DFT results

Formula & Case & Theory & Remark & X-ray absorption cross-section σ at O K-edge peak 1 of 2 [Mb] & Oxygen K-edge photoabsorption cross section at peak 2 of 2 [Mb] \\
\hline
low-density amorphous InGaZnO$_4$ (4.75 g/cm³) & O atom (of a hydroxyl; neighbours Ga at 1.92 Å (which has 4 O), In at 2.15 Å (5 O); H at 0.973 Å; 0.97 Å from the defect) at interstitial H (charge +1; as a hydroxyl; nearest metals Ga at 2.6 Å, In at 2.8 Å, Ga at 2.9 Å, Zn at 3.0 Å and Zn at 3.4 Å), 1 eV broadening, energies calibrated against the measured ZnO peak & r2SCAN with half a core hole & not checked against measurements; a learned potential made the glass & 1.55 & 0.52 \\